{"compound": "F2KSbSn2", "space_group": "P-6m2", "system": "at 2 GPa", "method": "LDA", "calculated VBM–CBM gap [eV]": 0.00}